Calculated properties

| Formula | System | Functional | Remark | Result |
|---|---|---|---|---|
| hydroxylated α-cristobalite SiO2(101) (single silanols, 4.9 OH/nm²) | band of the Si-O stretch of OH bonded to Si (mixed with the motion of the slab's own bonds; 2 modes per cell) at the reacting site before the step O-HfBr3* + NH3 → O-HfBr2(NH2)* + HBr (earlier: HfBr4 binds at O-H and loses Br as HBr), supercell cross-section 1.6 nm² | HSE06-D3(BJ) | - | mean length of the stretching bonds 1.612 Å |
| H–Si(100)(2×1) with one Si–H bond per dimer atom | band of the symmetric C-H stretch of CH3 bonded to C (mixed with the antisymmetric C-H stretch of CH3 bonded to O; 2 modes per cell) at the reacting site after the step Si-H* + Hf(MeCp)2Me(OMe) → Si-Hf(MeCp)2(OMe)* + CH4, supercell cross-section 1.2 nm² | r2SCAN+rVV10 | the product may have lower forms | mean length of the stretching bonds 1.094 Å; Cartesian force constant between the bond's two atoms (along the bond) 29.6 eV/Å² |